A free-standing 0.27 nm thick (11-20) film of Ru in P63/mmc (2 atomic layers) was studied in RPBE on rescaled r²SCAN geometries (remark: functionals differ widely on its moments), where its density of states at the Fermi level equals 1.55 states/(eV atom).
Within PBEsol, In-doped polar orthorhombic ZrO2 (Pca2₁) with In on 6.25% of cation sites and charge-compensating vacancies on 1.56% of O sites (cell and ions relaxed to zero stress, single Zr30In2O63 SQS cell) is found to have a mean static permittivity (at fixed strain) of 26.0, a static permittivity along the long axis a (at fixed strain) of 22.1, a static permittivity along b (at fixed strain) of 27.8 and a static permittivity along the polar axis c (at fixed strain) of 28.1.
Within transition-state theory on RPBE//r²SCAN+rVV10, the reaction H* + H* → H2(g) (recombinative desorption) with one atom from each of two neighbouring top atoms that aren't dimerised (GeH-H and SnH-H) on Ge(001)-(2×1):H (2.56 nm² slab cell) (remark: r2SCAN+rVV10 missed its lab check on barriers; a lower path may exist) is found to have a log10 of the rate constant of crossing the barrier in s⁻¹ (300 °C) of 2.2, a log10 of the rate constant of crossing the barrier in s⁻¹ (400 °C) of 4.0 and a log10 of the rate constant of crossing the barrier in s⁻¹ (500 °C) of 5.3.
Within r²SCAN-D4//ωB97X-D3(BJ), gaseous FeI3 (name: iron triiodide) (remark: not checked against measurements) is found to have a vertical ionization energy of 8.89 eV, an adiabatic ionization energy (the cation is rearranged) of 9.55 eV and an adiabatic electron affinity of 3.61 eV.
Within ωB97M-V/C-PCM//B3LYP-D4, the Sn(OH)3(OIn(OH)2(H2O)) → P(O)(OH)2(OIn(OH)2(H2O)) step in water (consuming H3PO4 and releasing Sn(OH)4) (un-ionized molecules at 1 M in pure water, without explicit solvation) (remark: checked against only a few measurements) is found to have a Gibbs energy of reaction at 25 °C of -33.8 kJ/mol.
the gas-phase protolysis Ir(EtCp)(cod) + HCl → Ir(cod)Cl + EtCpH (EtCpH: 1-ethylcyclopentadiene, cod: 1,5-cyclooctadiene) was studied in transition-state theory with Eckart tunneling on PBE0-D3(BJ)//ωB97X-D3(BJ) (remark: the same calculation in ωB97M-V missed its lab check on rates), where its log10 of the rate constant in cm³ molecule⁻¹ s⁻¹ (100 °C, high-pressure limit) equals -26.2, its log10 of the rate constant in cm³ molecule⁻¹ s⁻¹ (200 °C, high-pressure limit) equals -23.5, its log10 of the rate constant in cm³ molecule⁻¹ s⁻¹ (300 °C, high-pressure limit) equals -21.8 and its log10 of the rate constant in cm³ molecule⁻¹ s⁻¹ (400 °C, high-pressure limit) equals -20.5.
the surface reaction NH3_ads → NH2_ads + H_ads on Mo(110) with 12.5 × 10¹⁴ cm⁻² of preadsorbed CO (simulation cell of 1.12 nm² in the surface plane) was studied in rev-vdW-DF2, where its N-H distance in the transition state (breaking bond) equals 1.41 Å, its magnitude of the transition state's imaginary frequency (rigid slab) equals 1287 cm-1, its net Bader charge on the adsorbate in the transition state equals -0.22 e and its zero-point correction to the forward barrier equals -0.19 eV.
Within r²SCAN, interstitial H at the (011) twin boundary in C54 TiSi2 (0.88 solute atoms per nm², with a the shortest axis and c the longest) (remark: not checked against measurements) is found to have a segregation energy from the same sort of site in bulk TiSi2 (negative if bound) (most stable site) of -0.45 eV.
the elementary step Al(CH3CH(CH2)CH3)(ads) → Al(ads) + CH3CH(CH2)CH3(ads) on the mixed Al/Co-terminated CoAl(110) surface was studied in rev-vdW-DF2, where its Al-C distance in the transition state (breaking bond) equals 2.51 Å, its magnitude of the transition state's imaginary frequency (rigid slab) equals 80 cm-1, its net Bader charge on the adsorbate in the transition state equals 0.50 e and its zero-point correction to the forward barrier equals -0.06 eV.
a neutral Cu atom interacting with a neutral Ru atom in vacuum (energetically most favorable electronic state identified) was studied in scalar-relativistic r²SCAN, where its highest occupied orbital energy (0.3 Å apart) equals -4.32 eV, its highest occupied orbital energy (0.35 Å apart) equals -4.77 eV, its highest occupied orbital energy (0.4 Å apart) equals -5.12 eV, its highest occupied orbital energy (0.45 Å apart) equals -5.02 eV, its highest occupied orbital energy (0.5 Å apart) equals -4.54 eV and its highest occupied orbital energy (0.6 Å apart) equals -3.91 eV.
Within r²SCAN, wurtzite AlN with Ca on 16.7% of the cation sites and Ti on 16.7% of the cation sites ((0001) film at 0% biaxial strain, one quasi-random Al32Ca8Ti8N48 cell, single domain) (remark: not checked against measurements) is found to have a piezoelectric constant e33 of 1.37 C/m², a piezoelectric constant e31 of -0.59 C/m², a piezoelectric constant e15 of -0.27 C/m² and a piezoelectric constant e31,f of a clamped film of -1.22 C/m².
Within r²SCAN + T-matrix and Boltzmann transport, Cu on Ga's site in zinc-blende GaAs in F-43m (charge -2, no free-carrier scattering, 1e20 defects/cm³) (remark: this method missed its lab check on dopants that give free carriers; the defect's scattering is probably a little low; the change in the bonds probably reaches beyond the atoms calculated) is found to have a lattice thermal conductivity at 300 K (with only the defect's force-constant change) of 34.3 W/(m K).